Simulation summary

## SnSiGeC (Pmm2, no. 25)
GGA-PBE results
remark: doubtful: the cell and its end members may not have kept one structure
E_mix (ref. SnSiGe2 and SnSiC2, both P-4m2): 211.8 meV atom⁻¹